First-principles data

r2SCAN meta-GGA run on Heusler Co2FeSn (space group Fm-3m, No. 225) finished: formation energy = -0.05 eV per atom
HSE06 hybrid DFT run on Gd3FeO6 (space group Cmc21, No. 36) finished: Young's modulus in HSE06 = 160 GPa, shear modulus = 60.9 GPa, bulk modulus = 140 GPa, shear modulus of the softest plane and direction = 45.3 GPa
r2SCAN+rVV10 run on La2SbTe3 (space group P4/nmm, No. 129) finished: density = 6.87 g/cm³, energy above competing phases = 8 meV/atom, cohesive energy = 4.67 eV/atom, states at Fermi level = 0.16 per eV per atom
RPBE run on TiN (titanium(III) nitride), compare: elements finished: band gap in RPBE = 0.00 eV; vs measured: band gap = 0 eV (rock-salt (B1), a metal, no gap)
r2SCAN meta-GGA run on AgFeF5 (space group C2/c, No. 15) finished: density = 4.31 g/cm³, energy above competing phases = 9 meV/atom, cohesive energy = 3.76 eV/atom
diffusion Monte Carlo on cohesion (with LDA's fixed nodes, against r2SCAN) run on rock-salt NaCl (space group Fm-3m) finished: correction by diffusion Monte Carlo to the cohesive energy = 0.06 eV per atom
DFT (PBEsol) run on (001)-oriented CuAuSn surface (space group I4/mmm, No. 139) finished: work function = 4.60 eV
HSE06+D3 run on Ag2InAlSe4 (space group I-4, No. 82) finished: theoretical band gap = 1.70 eV
r2SCAN meta-GGA run on Th4Ni2C5 (space group P2/m, No. 10) finished: volume = 15.9 Å³ per atom
r2SCAN meta-GGA run on BaGe2O5 (space group Cmce) finished: shear modulus = 63 GPa, Young's modulus = 159 GPa
HSE06 hybrid DFT run on rhombohedral barium cerium oxide finished: theoretical band gap = 4.13 eV; vs measured: BaCeO3 (perovskite, Pnma): band gap = 3.2 eV
r2SCAN+U run on monoclinic cobalt(II) metavanadate finished: shear modulus = 39 GPa, Young's modulus = 96 GPa
r2SCAN+rVV10 run on (141)-oriented C4N4S3 surface (space group P21/m, No. 11) finished: surface energy = 0.20 J/m²
spin-polarised G₀W₀@HSE06 run on Fe9O10 (space group P-1, No. 2) finished: margin from the conduction edge up to the lowest empty d level by G0W0 from HSE06 = 0.00 eV
r2SCAN+rVV10 run on Ca2Zn(PO4)2·2H2O (space group P-1), (001) surface finished: ionization energy = 6.97 eV
r2SCAN meta-GGA run on potassium struvite (KMgPO4·6H2O) finished: theoretical band gap = 5.37 eV